Calculated properties

Calculations on the In_Ga-Cd_Ga complex in alpha-gallium(III) nitride (charge 0, spin 1/2, about Cs symmetry, nucleus: Cd with 4 N at 2.14 to 2.25 Å, part of the defect, 2.25 Å from the atom with the most spin) with HSE06 (remark: the isotropic part lacks core polarization) yield an isotropic part of the hyperfine interaction with cadmium-111 of 443 MHz and an anisotropic ¹¹¹Cd hyperfine coupling constant b (A∥ = a + 2b) of -48.0 MHz.

With PBEsol on HSE06 geometries, we obtain for Cd on Zr's site in monoclinic ZrO2 [P21/c] (charge -1, spin 1/2, about C1 symmetry, nucleus: Cd with 7 O at 2.16 to 2.48 Å, part of the defect, 2.48 Å from the atom with the most spin) (remark: this charge is never the stable one; the isotropic part lacks core polarization) an isotropic part of the hyperfine interaction with cadmium-111 of 95.1 MHz and an anisotropic ¹¹¹Cd hyperfine coupling constant b (A∥ = a + 2b) of -13.6 MHz.

Calculations on a Cd_C center in cubic diamond (carbon) (charge 0, spin 1, about C3v symmetry, nucleus: Cd with 12 C at 1.89 to 2.57 Å, part of the defect, 1.92 Å from the atom with the most spin) with r2SCAN on HSE06 geometries (remark: the isotropic part lacks core polarization) yield an isotropic part of the hyperfine interaction with cadmium-111 of 372 MHz and an anisotropic ¹¹¹Cd hyperfine coupling constant b (A∥ = a + 2b) of 78.6 MHz.